## AlCo$_3$Mn$_2$ (No. 65), pair: Al Mn
PET-OMATPES, in a cluster expansion on structures that the potential relaxed and DFT didn't results
cluster-expansion antisite content at 1000 K based on a machine-learning force field: 66.6 %
cluster-expansion ordering energy based on a machine-learned interatomic potential: -1 meV/atom

## ThSi$_2$ (thorium disilicide) (No. 191), (11$\bar{2}$0) surface
DFT-r2SCAN results
E$_{surf}$: 0.96 J/m2

## (0 0 1)-oriented Mn$_3$Ge$_5$Br$_{16}$ surface (No. 12)
DFT-r2SCAN results
VBM depth below vacuum: 6.62 eV

## Ta2CAs (P63/mmc)
DFT-r2SCAN results
shear modulus G: 138 GPa
Young's modulus E: 346 GPa

## (1 1 1)-oriented AgCu$_2$Y$_6$ surface (No. 71)
r2SCAN+rVV10 results
E$_{surf}$: 1.28 J/m2

## spinel zinc ferrite (No. 227)
r2SCAN+U results
maximum magnetic moment on an individual atom: 4.01 μ_B
magnetization: 0.00 T
min(E$_{non}$-FM) − E$_{FM}$: -6 meV per magnetic atom
experiment: ordered moment = 4 μB (spinel, for Fe, extrapolated to 0 K); ZnFe2O4 (spinel, Fd-3m): saturation magnetisation = 0.088 T (film, nanostructure, sputtered, annealed 500 C in air, nanocrystalline, residual cation disorder, field in plane)

## SnO (tin monoxide) (No. 31), Sn self-interstitial
the study of a defect in DD-RSH-CAM (with r2SCAN+rVV10's lattice and size correction) results
DD-RSH-CAM donor transition level below the conduction band minimum: 1.43 eV

## BeGeAs$_2$ (No. 122)
optB86b-vdW results
theoretical density: 4.83 g/cm^3
decomposition energy (negative if stable): -55 meV/atom

## ordered Hg$_{0.8}$Zn$_{0.2}$S (No. 160)
r2SCAN+rVV10 results
theoretical density: 7.03 g/cm^3
decomposition energy (negative if stable): 59 meV/atom
crystal binding energy relative to isolated atoms: 2.31 eV/atom

## InGeSe (No. 166)
DFT-r2SCAN results
shear modulus G: 16 GPa
Young's modulus E: 39 GPa

## SrV$_2$O$_6$ (strontium metavanadate) (No. 12)
the study of doping limits (r2SCAN, against HSE06's band edges) results
n-type Fermi-level limit below E$_C$: 1.10 eV

## MgAg3Al (P4/mmm)
DFT-r2SCAN results
mean atomic volume: 17.0 Å³ per atom

## ScBiTe$_3$ (No. 160)
r2SCAN+rVV10 results
bulk modulus K: 31 GPa

## (20$\bar{2}$1)-oriented PdCa$_2$Ge$_3$ surface (No. 191)
RPBE results
RPBE adsorption energy of H: -0.24 eV
RPBE adsorption energy of N: 0.21 eV
RPBE adsorption energy of H relative to that of N: -0.453 eV

## Ta$_3$O$_8$ (No. 26)
DFT-HSE06 results
remark: the magnetic order is undecided
net magnetic moment μ: 0.00 μ_B/atom

## PbCrO$_4$B (No. 62)
r2SCAN+rVV10 results
maximum magnetic moment on an individual atom: 2.36 μ_B
magnetization: 0.00 T
min(E$_{non}$-FM) − E$_{FM}$: -5 meV per magnetic atom